MoPNSe3 in Pmma | r2SCAN+rVV10 | density: 4.47 g/cm³ | E_hull (compound itself excluded from the hull): 327 meV atom⁻¹ | energy of cohesion: 3.93 eV per atom | DOS at the Fermi level: 0.25 per eV per atom
zircon-type ZrSiO4, (1 0 0) surface | r²SCAN | IP: 7.73 eV